Calculated properties

We ran r2SCAN on CeIr₂Si₂ (#139) and found that its V_zz at the Ir nucleus is -7.17 ×10²¹ V/m², its EFG asymmetry parameter η at the Ir site is 0.03, its magnitude of C_Q(Ir) is 141 MHz and its highest ν_NQR(Ir) is 70.8 MHz.
We ran r2SCAN+rVV10 with HSE06 band edges on pyrochlore Lu₂Sn₂O₇(110) deposited on cubic PbSe(110) (remark: this method missed its lab check) and found that its CBO (Lu₂Sn₂O₇ − PbSe) is 1.58 eV.